First-principles data

DD-RSH-CAM gives silicon at the oxygen position (SiO) in cubic scandium sesquioxide in Ia3̄, #206 (remark: further charges may be stable) a (2-/-) CTL above the VBM of 5.92 eV and a (2-/-) CTL below the CBM of 1.37 eV.
DFT (r2SCAN) predicts that a (001) slab of Rh₂CrSn in I4/mmm, #139 (terminated by half a layer of CrSn, with 2 Rh beneath) has a magnetic moment within the atomic spheres of the uppermost Cr atoms of 3.56 μ_B.
r²SCAN with HSE06 band edges gives interstitial indium (Inᵢ) in In₂MoO₆ in P4₂/mnm, #136 (optimal growth conditions for forming the defect) (remark: further charges may be stable) a defect formation energy ΔH_D,q (q = +3, E_F = E_V) of -5.04 eV and a defect formation energy ΔH_D,q (q = +2, E_F = E_V) of -3.04 eV.
r²SCAN+rVV10 gives a chemically disordered alloy of ScSbAs (As fraction 0.5) in Fm3̄m, #225 a ΔE_f of -1.34 eV atom⁻¹.
hybrid DFT (HSE06) predicts that a (100) slab of Zr₃Pd₄Bi₂Sb₂ in I4̄2m, #121 (terminated by 2 Pd, with Zr₃Bi₂Sb₂ beneath, from the bulk band edges) has an ionization energy of 4.16 eV.
r²SCAN+rVV10 predicts that HoBiI6 in C2 (remark: 4f levels left out) has an E_exf per unit area of 11.3 meV/Å², a layer exfoliation energy (ΔE_exf) of 69 meV per atom, an exfoliation energy relative to a lower-energy bulk stacking of 11.6 meV/Å² and an ionization potential (IP) of the isolated layer of 6.78 eV.
r²SCAN+rVV10 with HSE06 band edges predicts that a vacant oxygen site (VO) in diselenium pentoxide in P2₁/c, #14 (4e site (0.21, 0.61, 0.88), in equilibrium with the decomposition products of the host) (remark: further charges may be stable; From another starting structure this defect rearranged the whole cell, so a lower form exists, its energies are upper limits, and its levels may be wrong) has a defect formation energy ΔH_D,q (q = 0, E_F = E_V) of 0.10 eV, a defect formation energy ΔH_D,q (q = -1, E_F = E_V) of 3.53 eV and a defect formation energy ΔH_D,q (q = -2, E_F = E_V) of 5.58 eV.
r²SCAN with HSE06 band edges gives nitrogen at the oxygen position (NO) in strontium yttrate in Fd3̄m, #227 a spectral width of the emission at T = 300 K (e⁻ capture, initial q = 0) of 0.61 eV.